crystal & space group & theory & remark & enthalpy of formation [eV atom⁻¹] & measured \\
\hline
InAlPBi & Pm & DFT (LDA) & - & -0.1 & - \\
Pb₂HfTiO₆ & P4mm, no. 99 & DFT-PBE & doubtful: it includes the strain energy of another functional's geometry & -2.4 & - \\
Zn₂NCl & P3m1, no. 156 & DFT-PBEsol & - & -0.3 & - \\
Ag₂MnSi & Fm3̄m, no. 225 & DFT-PBE & - & 0.3 & - \\
WMoAl₁₀ & P312, no. 149 & BLYP & doubtful: it includes the strain energy of another functional's geometry & -0.2 & - \\
fluorite-type nickel disilicide & - & DFT-PBE & - & -0.3 & formation enthalpy -94.2 kJ/mol, or -0.325 eV/atom (298 K) \\
K₃TaNb₂O₉ & Cm, no. 8 & DFT-PBEsol & - & -2.7 & - \\
beta-tin(II) selenide & Cmcm, no. 63 & PET-OMat-S (machine-learned potential) & doubtful: it includes the strain energy of another functional's geometry & -0.4 & formation enthalpy -94.5 kJ/mol (β, 298 K) \\
Cu₉In₂Sn & P3̄m1, no. 164 & RPBE & doubtful: it includes the strain energy of another functional's geometry & 0.1 & - \\
PbSi₃C₃Sn & P3m1, no. 156 & DFT-PBE & doubtful: it includes the strain energy of another functional's geometry & 0.4 & - \\
SnGe & P2 & DFT-PBEsol & - & 0.1 & - \\
K2Co2Zn4O7 & Pnnm & PBE+U & - & -1.6 & - \\